Computed values

DFT-PBEsol gives ZnSiN$_{2}$ [No. 160] (+6.75% shear strain between [1-100] and [0001]) an energy relative to the unstrained cell of 11.05 meV/atom and a shear stress of 4.963 GPa.
PET-OMat-S (machine-learned potential) gives FeSi2 [Fm-3m] (+1.2% biaxial strain in the (001) plane) an energy relative to the unstrained cell of 1.560 meV/atom and a mean in-plane stress, positive in tension of 1.734 GPa.
DFT-HSE06 gives PtAu$_{2}$ [No. 12] (-1.2% uniaxial strain along [100]) (remark: doubtful) an energy relative to the unstrained cell of 0.296 meV/atom.
DFT (LDA) predicts that CaY2SnO6 [R3] (+4.5% biaxial strain in the (10-10) plane) has an energy relative to the unstrained cell of 34.55 meV/atom and a mean in-plane stress, positive in tension of 8.909 GPa.